At the EAM (force field) level, NiAl5 in R-3c, rhombohedral shows a G_VRH of 40.36 GPa, a Young's modulus (Voigt–Reuss–Hill average) of 107.1 GPa, a stiffness matrix element C11 of 148.2 GPa, a stiffness matrix element C12 of 80.94 GPa, a stiffness matrix element C13 of 69.16 GPa and a stiffness matrix element C33 of 197.7 GPa.

According to r2SCAN meta-GGA, CoAgAl in I4mm, tetragonal (remark: doubtful) has a N(E) within ~0.2 eV of EF of 0.448 states/eV per atom.

At the r2SCAN meta-GGA level, a sheet of CdCl2 shows a calculated minimum direct band gap of 4.665 eV.

According to DFT (PBEsol), ordered PbZr0.5Ti0.5O3 in Pmm2, orthorhombic ((010) in-plane biaxial strain of +1.5%) has a maximum first-shell bond length around lead of 2.915 Å and a strain along the (010) plane normal of -1.020 %.

At the HSE06 hybrid DFT level, Ga4P3As in P-4m2 (on the lattice of In4P3As) shows a calculated minimum direct band gap of 0.178 eV.

At the PET-MAD-S 1.6 (machine-learned potential) level, Hg2MgSe2Te in Immm, orthorhombic shows a formation enthalpy of -0.46 eV per atom.

According to DFT (PBE), ordered Sn0.375Si0.625 in R3m, rhombohedral ((0001) in-plane biaxial strain of -2%) has an a of 4.102 Å, a c-axis lattice parameter of 41.46 Å, a D_calc of 4.094 g/cc, an average distance from each atom to its closest neighbor of 2.498 Å, a minimum distance from Sn to its nearest neighbors of 2.558 Å and a maximum first-shell bond length around tin of 2.630 Å.

At the r2SCAN+rVV10 level, WPtS4 in P2/m, monoclinic shows a formation enthalpy of -0.45 eV per atom.

According to PBE+D3(BJ), CdSn5O6 in Cm, monoclinic (+1.5% [100] uniaxial strain, lateral dimensions fixed) has an E_strain of 0.919 meV/atom and a tension-positive uniaxial stress of 1.225 GPa.

At the optB88-vdW level, ordered TlCl0.5I0.5 in Amm2, orthorhombic ((001) in-plane biaxial strain of -1.6%) shows an average volume per atom of 35.8 A^3/atom.

At the HSE06 hybrid DFT level, Sc2GeSiO7 in Cm, monoclinic ((010) in-plane biaxial strain of +1.6%) shows a calculated electronic band gap of 6.27 eV.

According to DFT (PBEsol), CuPt-ordered InGaP2 in R3m has an average volume per atom of 22.7 A^3/atom.

At the DFT (PBEsol) level, RbCsCuBr4 in I-4m2, tetragonal shows an average volume per atom of 37.5 A^3/atom.

According to DFT-LDA, CsBaInP2 in P-4m2, tetragonal (remark: doubtful: it includes the strain energy of another functional's geometry) has a formation enthalpy of -0.34 eV per atom.

According to DFT (PBEsol), RhNi2Cu2Al5 in Cm, monoclinic ([001], [010] shear strain component = +4.5%) has a N(E) within ~0.2 eV of EF of 0.360 states/eV per atom, an E_strain of 5.694 meV/atom and a shear component of the stress tensor of 2.978 GPa.

According to DFT (PBE), LiFeC2O6 in R32, rhombohedral (-1.5% axial strain in the [0001] direction) has a mean ε_trans of 0.147 %.

At the DFT (PBE) level, La2AlTaO7 in Cmmm, orthorhombic (remark: doubtful: it includes the strain energy of another functional's geometry) shows a formation enthalpy of -2.75 eV per atom.

According to WC, CuGaBr4 in C2/m, monoclinic has a calculated electronic band gap of 0.31 eV.

According to r2SCAN meta-GGA, CuAl3 in P4/mmm (remark: doubtful) has a Fermi velocity averaged over the Fermi surface of 10.61 10⁵ m/s.

According to MACE-MPA-0 (machine-learned potential), Co2CuNi in Cmmm, orthorhombic has a lowest optical phonon frequency at Γ (imaginary shown as negative) of 92.63 cm^-1.

At the DFT (PBEsol) level, AgMo3 in P4/mmm, tetragonal shows a ρλ figure of merit for c-axis transport of 14.94 10⁻¹⁶ Ω m², a ν_VRH of 0.348, a longitudinal acoustic velocity (polycrystalline average) of 5.364 km/s, a polycrystalline transverse sound velocity of 2.587 km/s and a ΘD (elastic) of 345.4 K.

According to r2SCAN meta-GGA, PdNi in R-3m, rhombohedral (at the lattice parameters of CoNi) has a net magnetization of 0.52 Bohr magnetons per atom.

At the DFT (PBE) level, RbAgI2 in P-3m1, trigonal shows a lowest optical phonon frequency at Γ (imaginary shown as negative) of 32.11 cm^-1.

According to PET-OMAD-S+D3(BJ) (machine-learned potential), ordered In0.5AlGa0.5O3 in R3, rhombohedral ((0001) in-plane biaxial strain of +2%) has an E_strain of 10.84 meV/atom and an average of the two in-plane principal stresses (tension taken as positive) of 8.923 GPa.